DFT results

compound; space group; system; functional; remark; result
Y2Ag2SiGe; P-3m1; 2 + 2 superlattice; r2SCAN meta-GGA; doubtful: the k-mesh, or the interpolation on it, may be too coarse; density of states within about 0.4 eV of the Fermi level 0.305 states/eV per atom
TaFe₂Pt; P4/mmm; -; MGGAC; -; "density of states within about 0.4 eV of the Fermi level 0.540 states/eV per atom; spin polarisation near the Fermi level -65.78 %; largest spin moment on one atom 2.049 μB"